Computed values

Compound  Symmetry  System  Method  Theoretical VBM–CBM gap [eV]
tetragonal Ag4Cu intermetallic  P4/nmm  (100) facet, 4.3 Å thick layer  HSE12  0.0
Mn2Pt10AsP  I4/mmm  -  DFT (LDA)  0.0